According to HSE06, F on O's site next to Mg on Si's site in α-quartz SiO2 in P3221 (in its lowest form at each charge) (remark: not checked against measurements) has a defect relaxation volume for q = 0 of 17.9 Å³.
At the HSE06 level, Sc on Hf's site next to interstitial H in HfZrO4 in Pc (polar orthorhombic phase, Hf and Zr in alternate (001) planes, charge +1, spin 1/2, about C1 symmetry, nucleus: Sc with 7 O at 2.05 to 2.32 Å and 1 H at 2.28 Å, part of the defect, 2.15 Å from the atom with the most spin) (remark: transition-metal guests' couplings missed their lab check) shows an A(⁴⁵Sc) principal value of smallest magnitude of -14.9 MHz, an intermediate-magnitude principal value of the ⁴⁵Sc hyperfine tensor of -15.0 MHz, a ⁴⁵Sc A-tensor principal component of largest magnitude of -15.9 MHz and a core contribution to the ⁴⁵Sc Fermi contact term of 1.64 MHz.
According to HSE06 ΔSCF on r²SCAN+rVV10 geometries, a surface Ga atom (bonded to 3 As, and to N of the adsorbate; 0.2 Å below the adsorbate-free surface's top heavy atom) beside intact adsorbed HfCp(NMe2)3 on GaAs(110) (clean surface) (coverage 0.74 per nm²) (remark: its lab check passed, but had no case like this) has a gallium 2p3/2 core-electron binding energy shift (ΔCEBE) from the same level in the substrate of -0.09 eV.
According to HSE06, an O vacancy with 2 N in place of 2 O beside it near the interface of monoclinic HfO2(001) on amorphous SiO2 (0.2 Å into the monoclinic HfO2 from interface 1) (remark: one site in one model; the defect moves or rebonds away from this site; this method missed its lab check) has an A_iso(14N) of the atom with the highest spin population, q = +1 of 53.1 MHz.
At the r²SCAN+rVV10 level, a single tungsten adatom on Cu(111) whose surface layer is a quarter Ir (remark: the adatom is metastable, as it's lower once it enters or rearranges the surface; the added element's arrangement is assumed) shows an energy change on swapping places with a surface atom of -2.191 eV.
According to harmonic transition-state theory on rev-vdW-DF2, the reaction HCOOH* → HCOO* + H* on Ru(0001) precovered with 1.9 (Cp) per nm² (1.59 nm² cell) (remark: this method missed its lab check on clean surfaces' barriers) has a log10 k_f(200 °C) in s⁻¹ of 13.0, a log10 k_f(300 °C) in s⁻¹ of 13.1, a log10 k_f(400 °C) in s⁻¹ of 13.1 and a log10 k_b (s⁻¹ per site, unit coverages) at 300 °C of 0.9.
At the HSE06 on r²SCAN geometries level, a Ga atom (bonded to 4 O; 3.40 Å from the defect) at an O vacancy holding two H (charge 0; as two H on metals; the missing O was bonded to 2 In and 1 Ga; nearest metals Ga at 1.9 Å, Ga at 2.7 Å, In at 2.9 Å, Ga at 3.2 Å and In at 3.3 Å) in amorphous In-Ga oxide (In:Ga = 1:2) (remark: such values missed their lab check; a learned potential made the glass) shows a ⁷¹Ga quadrupolar coupling constant C_Q of 25.7 MHz.
At the rev-vdW-DF2 level, an ordered monolayer of the carboxylic acid C11H5F17O2 (R-COOH → RCOO* + ½ H2, R = 1H,1H,2H,2H-perfluorodecyl) on (0001) face of bare cobalt (remark: not checked against measurements; a small difference, which magnifies errors) shows an incremental reaction energy per added molecule (2.72 → 3.17 nm⁻², negative if exothermic) of -2.1 eV and an incremental reaction energy per added molecule (3.17 → 3.81 nm⁻², negative if exothermic) of -1.7 eV.
According to HSE06, Mg_Ga–As_N in wurtzite GaN (charge 0, spin 1/2, about C3v symmetry, nucleus: Ga with 4 N at 1.91 to 1.96 Å, 3.7 Å from the atom with the most spin, mean of 6 alike) (remark: the isotropic part lacks core polarization) has an A_iso(⁶⁹Ga) of -7.82 MHz and a dipolar hyperfine coupling T(⁶⁹Ga) (A∥ = A_iso + 2T) of 0.25 MHz.
According to PBEsol on HSE06 geometries, the Pb_Ga defect in β-Ga2O3 in C2/m, no. 12 (charge 0, spin 1/2, on the Ga site with 6 O at a mean 2.00 Å, about Cs symmetry, nucleus: Pb with 6 O at 2.19 to 2.35 Å, part of the defect and with the most spin) (remark: this charge is never the stable one) has a spin density integrated over the atom's Voronoi cell of 0.244 electrons.
According to HSE06//r²SCAN+rVV10, initially bare α-Al2O3(1-102), after replacing 0.8 O per nm² by 2 F each (1.22 nm² cell) has a highest occupied energy level in the top half of the slab with respect to vacuum of -7.90 eV and an E_LUMO − E_vac for the upper half of the slab of -1.90 eV.
According to PBEsol on r²SCAN geometries, vacancy-mediated migration of Cr in MoN in Pnma, no. 62 (on Mo's site, paired with a vacancy of Mo, axes b < c < a, rich limits set by the pure elements or spontaneous vacancies, ignoring other compounds) (remark: the same calculation in r2SCAN missed its lab check; the perfect host can distort, which makes this less sure; diffusion in real samples may be far faster) has a diffusion activation energy at the equilibrium vacancy concentration under Mo-rich conditions of 3.66 eV and a diffusion activation energy at the equilibrium vacancy concentration under N-rich conditions of 2.59 eV.
According to RPBE, a regular Si-O bond near the interface of Si4O5N2 on Si(001) (1.4 Å into the amorphous Si4O5N2 from interface 1, total charge 0, reaction: among the atoms of Si-O + HF, a step that breaks F-H and forms Si-F and O-H) (remark: one path at one site in one model; a more direct path may be much lower; not checked against measurements) has an E_TS relative to neutral site + HF(g) of 1.86 eV.
According to TASK on r²SCAN geometries, SrTiO3 in the cubic Pm-3m structure with 6.25% of the Sr atoms replaced by La (1.0×10²¹ cm⁻³) (periodic array of neutral dopants, at the undoped r2SCAN lattice, no spin-orbit coupling) (remark: the same calculation in HSE06 missed its lab check; forms that distort the whole host were lower) has an optical mass m_opt of the unperturbed host bands filled to the same electron concentration of 0.761 m_0 and a ħω_p (unscreened, undoped host in the RBA, equal electron density) of 1.38 eV.
At the r2SCAN level, a Ga atom (bonded to 4 O; 3.49 Å from the defect) at an O vacancy (charge 0; the missing O was bonded to 3 Ga; nearest metals Ga at 1.4 Å, Ga at 1.9 Å, Ga at 2.7 Å, Zn at 3.2 Å and Ga at 3.5 Å) in non-crystalline Ga-Zn oxide of metal composition Ga:Zn = 2:1 (remark: not checked against measurements; a learned potential made the glass; with the core hole its sign may differ) shows a Ga 1s binding energy shift without final-state effects, relative to the Ga average in the defect-free film of 0.27 eV and an initial-state Ga 1s core-level binding energy shift relative to the same atom in the defect-free structure of 0.14 eV.
According to PBEsol, Zn-Hf co-doped wurtzite Al0.67Sc0.33N with 8.33% Zn and 8.33% Hf on the cation sites (stress-free, one quasi-random Al24Sc16Hf4Zn4N48 cell, uniform polarization reversal through the layered hexagonal structure) (remark: not checked against measurements) has an energy barrier to polarisation reversal, ΔE_b of 20.8 meV per formula unit, an energy offset of the reversed-polarization state from the starting state, without dopant migration of 5.7 meV per formula unit and a c-axis spontaneous polarization, half the polarization change on switching of 88.5 μC/cm2.
According to PBEsol on r²SCAN+rVV10 geometries, a shorted capacitor of polar (Pca21) Hf0.5Zr0.5O2 (001) between W(110) electrodes (8 cation planes thick, ordered alloy, bcc W strained to fit the film, abrupt single-domain model, polarization counted from cubic fluorite, with Mo in place of all the outermost cations and 1 O added for each outermost cation at its top interface, polarized toward the top interface) (remark: the same calculation in HSE06 missed its lab check) has an electron injection barrier at the electrode from which the polarization points away of 1.31 eV, an electron Schottky barrier height with polarization pointing toward the interface of 1.88 eV, a φ_Bp at the interface where P points from the electrode into the film of 2.75 eV and an E_F − E_V at the interface that the polarisation points towards of 2.18 eV.
At the HSE06 level, the Sc_C defect in diamond (C) (charge 0, spin 1/2, about Cs symmetry, nucleus: C with 4 C at 1.52 to 1.54 Å, 3.63 Å from the atom with the most spin, mean of 2 alike) shows an A_iso(¹³C) of 7.15 MHz, an axial component b of the carbon-13 hyperfine tensor (A∥ = a + 2b) of 1.19 MHz, a spin density integrated over the atom's Voronoi cell of 0.008 electrons, a N_s↑ − N_s↓ in the atom's PAW sphere of 0.001 electrons and a p-orbital spin population in the atom's PAW sphere of 0.005 electrons.
At the r²SCAN+rVV10 level, the band of the Mo-C stretch of C bonded to three Mo and O (one mode per cell) at the reacting site after the step CoCp(CO)2 → Co(C5H5)(CO)* + CO* on clean (110) surface of molybdenum (1.1 nm² cell) (remark: such values missed their lab check in r2SCAN+rVV10; the product may have lower forms) shows a harmonic wavenumber of 402 cm⁻¹ and a harmonic wavenumber after deuteration (H → D) of 402 cm⁻¹.
At the r²SCAN on HSE06 geometries level, Li_i–Sn_Hf in monoclinic HfO2 in P2_1/c, no. 14 (charge 0, spin 1/2, about C1 symmetry, nucleus: Hf with 7 O at 2.03 to 2.27 Å, 3.94 Å from the atom with the most spin) (remark: this charge is never the stable one) shows a spin density integrated over the atom's Voronoi cell of 0.013 electrons.
At the PBE0-D3(BJ)/SMD//B3LYP-D4 with no outer waters level, [In(C6H5N3)(H2O)5]³⁺(aq) + C6H5N3(aq) ⇌ [In(C6H5N3)2(H2O)4]³⁺(aq) + H2O (ligand, in any protonation state: benzotriazole) (remark: the same calculation in ωB97M-V/SMD missed its lab check; the method's mean absolute error on like measurements is 10.0 log units) shows a log K for binding at 25 °C of 1.7.
According to PW6B95-D3(BJ)//ωB97X-D3(BJ), the exchange reaction WH3Cl2(g) + SiH4(g) → WH4Cl(g) + SiH3Cl(g) (remark: not checked against measurements; strong spin-orbit coupling is left out) has a 298 K reaction enthalpy of 69.6 kJ mol⁻¹.
According to LAK ΔSCF on r²SCAN geometries, a Zn atom (neighbours O at 1.88, 1.92, 2.03 and 2.06 Å; nearest metal Zn at 2.82 Å; 2.57 Å from the defect) at interstitial H (charge +1; as a hydroxyl; nearest metals Zn at 2.3 Å, Zn at 2.4 Å, In at 2.5 Å, Zn at 2.5 Å and Zn at 2.6 Å) in non-crystalline In-Zn oxide of metal composition In:Zn = 1:2 (remark: not checked against measurements; a learned potential made the glass; without the cell's charged background, about 0.2 eV higher per unit of positive charge) has a Zn 2p core-level shift (CLS) from the mean Zn binding energy in the pristine film of 0.23 eV.
At the r2SCAN level, an O atom (bonded to 1 Ga and 3 Zn at 1.86 to 2.11 Å) in non-crystalline Ga-Zn oxide of metal composition Ga:Zn = 1:1 (defect-free, quenched sample 6) (remark: such values missed their lab check; a learned potential made the glass) shows an oxygen-17 quadrupolar coupling C_Q of -2.85 MHz and a quadrupolar asymmetry parameter η_Q of 0.71.